First-principles data

Q: What does r2SCAN meta-GGA give for an O atom (bonded to 1 In and 2 Ga at 1.87 to 2.11 Å) in amorphous 2:3:1 indium-gallium-zinc oxide (quenched structure 3, no defects) (remark: such values missed their lab check; a learned potential made the glass)?
A: The ¹⁷O NMR quadrupolar coupling parameter C_Q is 5.97 MHz and the asymmetry parameter of the nuclear quadrupole interaction is 0.55.

Q: What does r2SCAN meta-GGA give for an O atom (bonded to 2 In and 1 Ga; to 3 In and 1 Ga without the defect; 2.74 Å from the defect) at an O vacancy holding two H (charge +2; as one H on metal and a hydroxyl; the missing O was bonded to 1 In and 2 Ga; nearest metals Ga at 2.0 Å, Ga at 2.1 Å, In at 2.4 Å, In at 3.0 Å and Ga at 3.7 Å) in amorphous indium gallium oxide with an atomic In:Ga ratio of 2:1 (remark: such values missed their lab check; a learned potential made the glass)?
A: The ¹⁷O NMR quadrupolar coupling parameter C_Q is 5.21 MHz and the asymmetry parameter of the nuclear quadrupole interaction is 0.53.

Q: What does HSE06 on r2SCAN geometries give for an O atom (bonded to 3 Ga; 2.79 Å from the defect) at an O vacancy (charge 0; the missing O was bonded to 3 Ga; nearest metals Ga at 1.5 Å, Ga at 1.6 Å, Ga at 2.6 Å, In at 3.1 Å and Ga at 3.4 Å) in amorphous indium gallium oxide with an atomic In:Ga ratio of 1:2 (remark: such values missed their lab check; a learned potential made the glass)?
A: The ¹⁷O NMR quadrupolar coupling parameter C_Q is 6.25 MHz.

Task: estimate the LAK on r2SCAN geometries result for an O atom (bonded to 1 Ga and 3 Zn; 2.88 Å from the defect) at an O vacancy with one H 3.2 Å away (charge -1; as H on metal; the missing O was bonded to 1 In, 1 Ga and 2 Zn; the metals nearest to the vacant site are Ga at 1.5 Å, In at 1.9 Å, Zn at 2.2 Å, In at 3.0 Å and In at 3.6 Å) in amorphous 2:1:2 indium-gallium-zinc oxide (remark: such values missed their lab check; a learned potential made the glass; metals trap two of the electrons, and in HSE06 such forms are almost never as stable as charge +1).
Answer: ¹⁷O NMR quadrupolar coupling parameter C_Q -2.61 MHz

Q: What does HSE06 on r2SCAN geometries give for an O atom (bonded to 2 Ga and 1 Zn; to 2 Ga and 2 Zn without the defect; 3.06 Å from the defect) at an O vacancy holding one H (charge +1; as H on metal; the missing O was bonded to 2 Ga and 1 Zn; nearest metals Ga at 1.6 Å, Ga at 2.0 Å, Zn at 2.5 Å, Zn at 3.1 Å and Zn at 3.3 Å) in amorphous gallium zinc oxide with an atomic Ga:Zn ratio of 1:1 (remark: such values missed their lab check; a learned potential made the glass)?
A: The ¹⁷O NMR quadrupolar coupling parameter C_Q is 5.40 MHz.

Task: estimate the r2SCAN meta-GGA result for an O atom (of a hydroxyl; neighbours Zn at 2.06 Å (which has 4 O), In at 2.20 Å (6 O), In at 2.32 Å (6 O); H at 0.983 Å; 0.98 Å from the defect) at interstitial H (charge +1; as a hydroxyl; nearest metals Zn at 2.4 Å, Ga at 2.4 Å, In at 2.6 Å, In at 2.6 Å and In at 2.7 Å) in amorphous In-Ga-Zn oxide (In:Ga:Zn = 1:2:1) (remark: such values missed their lab check; a learned potential made the glass).
Answer: ¹⁷O NMR quadrupolar coupling parameter C_Q -4.93 MHz and asymmetry parameter of the nuclear quadrupole interaction 0.53

Q: What does LAK on r2SCAN geometries give for an O atom (bonded to 2 In and 2 Ga; 2.74 Å from the defect) at interstitial H (charge -1; as a hydroxyl; nearest metals Ga at 2.3 Å, Ga at 2.6 Å, In at 2.6 Å, Ga at 2.6 Å and In at 2.7 Å) in amorphous indium gallium oxide with an atomic In:Ga ratio of 1:1 (remark: such values missed their lab check; a learned potential made the glass; metals trap two of the electrons, and in HSE06 such forms are almost never as stable as charge +1; includes a lasting rearrangement of the glass)?
A: The ¹⁷O NMR quadrupolar coupling parameter C_Q is -1.73 MHz.

Task: estimate the HSE06 on r2SCAN geometries result for an O atom (bonded to 1 In, 1 Ga and 1 Zn; to 1 In, 1 Ga and 2 Zn without the defect; 2.80 Å from the defect) at an O vacancy (charge 0; the missing O was bonded to 1 In, 2 Ga and 1 Zn; nearest metals In at 1.6 Å, Ga at 1.6 Å, Ga at 2.7 Å, Zn at 3.1 Å and Ga at 3.2 Å) in amorphous 3:2:1 indium-gallium-zinc oxide (remark: such values missed their lab check; a learned potential made the glass; the structure isn't a minimum in HSE06).
Answer: ¹⁷O NMR quadrupolar coupling parameter C_Q 5.14 MHz

Q: What does HSE06 on r2SCAN geometries give for an O atom (bonded to 1 In and 2 Ga; 3.13 Å from the defect) at an O vacancy holding one H (charge -1; as H on metal; the missing O was bonded to 1 In and 2 Ga; nearest metals Ga at 1.3 Å, Ga at 2.0 Å, In at 2.2 Å, Ga at 3.5 Å and Ga at 3.6 Å) in amorphous indium gallium oxide with an atomic In:Ga ratio of 1:5 (remark: such values missed their lab check; a learned potential made the glass; metals trap two of the electrons, and in HSE06 such forms are almost never as stable as charge +1)?
A: The ¹⁷O NMR quadrupolar coupling parameter C_Q is 6.41 MHz.

Task: estimate the HSE06 on r2SCAN geometries result for an O atom (bonded to 4 Ga at 1.87 to 2.25 Å) in amorphous form of Ga2O3 (quenched structure 5, no defects) (remark: such values missed their lab check; a learned potential made the glass).
Answer: ¹⁷O NMR quadrupolar coupling parameter C_Q 4.38 MHz

Task: estimate the LAK on r2SCAN geometries result for an O atom (bonded to 3 Ga; to 2 Ga and 1 Zn without the defect; 3.74 Å from the defect) at an O vacancy (charge +2; the missing O was bonded to 2 Ga and 1 Zn; nearest metals Ga at 2.3 Å, Ga at 2.5 Å, Ga at 2.6 Å, Zn at 3.1 Å and Ga at 3.4 Å) in amorphous gallium zinc oxide with an atomic Ga:Zn ratio of 2:1 (remark: such values missed their lab check; a learned potential made the glass).
Answer: ¹⁷O NMR quadrupolar coupling parameter C_Q -4.70 MHz

Task: estimate the r2SCAN meta-GGA result for an O atom (bonded to 1 In and 3 Zn at 1.99 to 2.21 Å) in amorphous 1:1:4 indium-gallium-zinc oxide (quenched structure 6, no defects) (remark: such values missed their lab check; a learned potential made the glass).
Answer: ¹⁷O NMR quadrupolar coupling parameter C_Q -2.73 MHz and asymmetry parameter of the nuclear quadrupole interaction 0.65

Task: estimate the HSE06 on r2SCAN geometries result for an O atom (bonded to 2 Ga and 1 Zn; to 2 Ga and 2 Zn without the defect; 3.75 Å from the defect) at an O vacancy (charge +2; the missing O was bonded to 1 Ga and 3 Zn; nearest metals Zn at 2.2 Å, Ga at 2.3 Å, Zn at 2.5 Å, Zn at 2.6 Å and Ga at 3.1 Å) in amorphous 1:3:6 indium-gallium-zinc oxide (remark: such values missed their lab check; a learned potential made the glass; includes a lasting rearrangement of the glass).
Answer: ¹⁷O NMR quadrupolar coupling parameter C_Q 4.14 MHz

Task: estimate the r2SCAN meta-GGA result for an O atom (bonded to 3 In at 2.06 to 2.12 Å) in amorphous indium zinc oxide with an atomic In:Zn ratio of 1:3 (quenched structure 7, no defects) (remark: such values missed their lab check; a learned potential made the glass).
Answer: ¹⁷O NMR quadrupolar coupling parameter C_Q 4.55 MHz and asymmetry parameter of the nuclear quadrupole interaction 0.81

Task: estimate the HSE06 on r2SCAN geometries result for an O atom (bonded to 2 Ga and 1 Zn; 3.25 Å from the defect) at interstitial H (charge -1; as a hydroxyl; nearest metals Zn at 2.5 Å, Ga at 2.5 Å, Zn at 2.6 Å, Ga at 2.7 Å and Zn at 2.8 Å) in amorphous gallium zinc oxide with an atomic Ga:Zn ratio of 1:2 (remark: such values missed their lab check; a learned potential made the glass; it may ionize in a larger cell; metals trap two of the electrons, and in HSE06 such forms are almost never as stable as charge +1).
Answer: ¹⁷O NMR quadrupolar coupling parameter C_Q 4.40 MHz

Task: estimate the HSE06 on r2SCAN geometries result for an O atom (bonded to 4 Zn; 3.72 Å from the defect) at interstitial H (charge +1; as a hydroxyl; nearest metals Zn at 2.4 Å, Ga at 2.5 Å, Zn at 2.6 Å, Zn at 2.6 Å and Zn at 2.8 Å) in amorphous Ga-Zn oxide (Ga:Zn = 1:5) (remark: such values missed their lab check; a learned potential made the glass; includes a lasting rearrangement of the glass; the sign means little, as η is near 1).
Answer: ¹⁷O NMR quadrupolar coupling parameter C_Q 3.31 MHz

Q: What does LAK on r2SCAN geometries give for an O atom (bonded to 4 Zn; 1.80 Å from the defect) at interstitial H (charge -1; as a hydroxyl; nearest metals Zn at 2.2 Å, Zn at 2.2 Å, Zn at 2.6 Å, In at 2.7 Å and In at 2.9 Å) in amorphous indium zinc oxide with an atomic In:Zn ratio of 1:2 (remark: such values missed their lab check; a learned potential made the glass; it may ionize in a larger cell; metals trap two of the electrons, and in HSE06 such forms are almost never as stable as charge +1; the sign means little, as η is near 1)?
A: The ¹⁷O NMR quadrupolar coupling parameter C_Q is 2.91 MHz.

Q: What does LAK on r2SCAN geometries give for an O atom (bonded to 1 In and 2 Zn; 2.92 Å from the defect) at an O vacancy (charge +2; the missing O was bonded to 2 In and 1 Ga; nearest metals In at 2.3 Å, Ga at 2.6 Å, In at 2.8 Å, Zn at 3.0 Å and In at 3.8 Å) in amorphous 4:1:1 indium-gallium-zinc oxide (remark: such values missed their lab check; a learned potential made the glass)?
A: The ¹⁷O NMR quadrupolar coupling parameter C_Q is 4.54 MHz.

Task: estimate the r2SCAN meta-GGA result for an O atom (bonded to 2 In and 2 Zn at 1.91 to 2.18 Å) in amorphous indium zinc oxide with an atomic In:Zn ratio of 5:1 (quenched structure 4, no defects) (remark: such values missed their lab check; a learned potential made the glass; the sign means little, as η is near 1).
Answer: ¹⁷O NMR quadrupolar coupling parameter C_Q 2.25 MHz and asymmetry parameter of the nuclear quadrupole interaction 0.98

Q: What does HSE06 on r2SCAN geometries give for an O atom (bonded to 1 In and 3 Zn; 2.54 Å from the defect) at an O vacancy holding one H (charge +1; as H on metal; the missing O was bonded to 2 In and 2 Zn; nearest metals Zn at 1.8 Å, In at 2.0 Å, In at 2.5 Å, Zn at 2.7 Å and In at 3.5 Å) in amorphous 2:1:3 indium-gallium-zinc oxide (remark: such values missed their lab check; a learned potential made the glass)?
A: The ¹⁷O NMR quadrupolar coupling parameter C_Q is -1.32 MHz.

Task: estimate the HSE06 on r2SCAN geometries result for an O atom (neighbours Ga at 1.87 Å (which has 4 O), Ga at 1.88 Å (4 O), In at 2.16 Å (5 O); 2.72 Å from the defect) at an O vacancy (charge +2; the missing O was bonded to 2 In and 1 Ga; nearest metals In at 2.2 Å, Ga at 2.8 Å, In at 3.0 Å, Zn at 3.2 Å and Ga at 3.3 Å) in amorphous 1:3:2 indium-gallium-zinc oxide (remark: such values missed their lab check; a learned potential made the glass).
Answer: ¹⁷O NMR quadrupolar coupling parameter C_Q 6.85 MHz and asymmetry parameter of the nuclear quadrupole interaction 0.17

Task: estimate the LAK on r2SCAN geometries result for an O atom (bonded to 2 In and 1 Ga; 3.38 Å from the defect) at an O vacancy with one H 2.6 Å away (charge -1; as H on metal; the missing O was bonded to 1 In, 1 Ga and 1 Zn; the metals nearest to the vacant site are In at 1.5 Å, Ga at 1.6 Å, Ga at 2.6 Å, Ga at 3.5 Å and Ga at 3.6 Å) in amorphous InGaZnO4 (remark: such values missed their lab check; a learned potential made the glass; the structure isn't a minimum in HSE06; metals trap two of the electrons, and in HSE06 such forms are almost never as stable as charge +1).
Answer: ¹⁷O NMR quadrupolar coupling parameter C_Q 4.54 MHz

Task: estimate the LAK on r2SCAN geometries result for an O atom (bonded to 3 In and 1 Ga; 3.03 Å from the defect) at an O vacancy (charge +2; the missing O was bonded to 2 In and 1 Ga; nearest metals Ga at 2.1 Å, In at 2.5 Å, In at 2.7 Å, In at 3.1 Å and In at 3.2 Å) in amorphous In-Ga oxide (In:Ga = 3:1) (remark: such values missed their lab check; a learned potential made the glass).
Answer: ¹⁷O NMR quadrupolar coupling parameter C_Q 1.94 MHz

Q: What does LAK on r2SCAN geometries give for an O atom (bonded to 3 Ga; 2.91 Å from the defect) at an O vacancy (charge +2; the missing O was bonded to 3 Ga and 1 Zn; nearest metals Zn at 2.3 Å, Ga at 2.4 Å, Ga at 2.5 Å, Ga at 2.6 Å and Ga at 3.2 Å) in amorphous gallium zinc oxide with an atomic Ga:Zn ratio of 5:1 (remark: such values missed their lab check; a learned potential made the glass; includes a lasting rearrangement of the glass)?
A: The ¹⁷O NMR quadrupolar coupling parameter C_Q is 3.91 MHz.

Task: estimate the HSE06 on r2SCAN geometries result for an O atom (bonded to 2 In and 2 Zn; 2.94 Å from the defect) at interstitial H (charge -1; as H on metal; nearest metals Zn at 1.6 Å, Ga at 1.7 Å, Ga at 3.5 Å, In at 3.5 Å and In at 3.6 Å) in amorphous 1:1:2 indium-gallium-zinc oxide (remark: such values missed their lab check; a learned potential made the glass; usually not the lowest form at this charge).
Answer: ¹⁷O NMR quadrupolar coupling parameter C_Q 1.78 MHz

Q: What does LAK on r2SCAN geometries give for an O atom (bonded to 2 Ga and 1 Zn; 2.54 Å from the defect) at interstitial H (charge -1; as H on metal; nearest metals Ga at 1.7 Å, Ga at 1.8 Å, Ga at 2.7 Å, Ga at 2.9 Å and Zn at 3.2 Å) in amorphous 1:4:1 indium-gallium-zinc oxide (remark: such values missed their lab check; a learned potential made the glass; usually not the lowest form at this charge)?
A: The ¹⁷O NMR quadrupolar coupling parameter C_Q is 5.02 MHz.

Q: What does LAK on r2SCAN geometries give for an O atom (bonded to 4 Zn; 3.36 Å from the defect) at an O vacancy (charge +2; the missing O was bonded to 2 In and 2 Zn; nearest metals Zn at 2.4 Å, In at 2.5 Å, Zn at 2.7 Å, In at 2.8 Å and Zn at 2.9 Å) in amorphous indium zinc oxide with an atomic In:Zn ratio of 1:1 (remark: such values missed their lab check; a learned potential made the glass)?
A: The ¹⁷O NMR quadrupolar coupling parameter C_Q is 2.64 MHz.

Q: What does LAK on r2SCAN geometries give for an O atom (bonded to 3 In and 1 Zn; 3.06 Å from the defect) at interstitial H (charge -1; as a hydroxyl; nearest metals Zn at 2.2 Å, In at 2.3 Å, In at 2.4 Å, In at 2.6 Å and Zn at 2.7 Å) in amorphous indium zinc oxide with an atomic In:Zn ratio of 2:1 (remark: such values missed their lab check; a learned potential made the glass; it may ionize in a larger cell; metals trap two of the electrons, and in HSE06 such forms are almost never as stable as charge +1; includes a lasting rearrangement of the glass; the sign means little, as η is near 1)?
A: The ¹⁷O NMR quadrupolar coupling parameter C_Q is -1.78 MHz.

Task: estimate the HSE06 on r2SCAN geometries result for an O atom (bonded to 3 In and 1 Zn at 1.98 to 2.22 Å) in amorphous 10:1:1 indium-gallium-zinc oxide (quenched structure 7, no defects) (remark: such values missed their lab check; a learned potential made the glass).
Answer: ¹⁷O NMR quadrupolar coupling parameter C_Q 1.13 MHz

Q: What does r2SCAN meta-GGA give for an O atom (bonded to 2 In, 1 Ga and 1 Zn; 2.72 Å from the defect) at an O vacancy with one H 2.6 Å away (charge -1; as H on metal; the missing O was bonded to 2 In and 2 Zn; the metals nearest to the vacant site are Zn at 1.6 Å, In at 1.9 Å, In at 2.1 Å, Zn at 2.5 Å and Zn at 3.5 Å) in amorphous 2:1:1 indium-gallium-zinc oxide (remark: such values missed their lab check; a learned potential made the glass; metals trap two of the electrons, and in HSE06 such forms are almost never as stable as charge +1)?
A: The ¹⁷O NMR quadrupolar coupling parameter C_Q is -3.03 MHz and the asymmetry parameter of the nuclear quadrupole interaction is 0.63.

Q: What does LAK on r2SCAN geometries give for an O atom (bonded to 3 In; 3.12 Å from the defect) at interstitial H (charge +1; as a hydroxyl; nearest metals In at 2.5 Å, In at 2.6 Å, In at 2.6 Å, In at 3.0 Å and In at 3.4 Å) in amorphous form of In2O3 (remark: such values missed their lab check; a learned potential made the glass)?
A: The ¹⁷O NMR quadrupolar coupling parameter C_Q is -4.84 MHz.